Simulation summary

## K5HF4 in C2/m
DFT (r2SCAN) results
m*_DOS (electrons): 0.92 m_0
effective DOS Nc (T = 300 K): 2.2e+19 cm^-3
ΔE to next CB: 0.93 eV
effective mass of a hole (m*h): 6.8 m_0
hole density-of-states effective mass: 14 m_0
effective DOS Nv (T = 300 K): 1.3e+21 cm^-3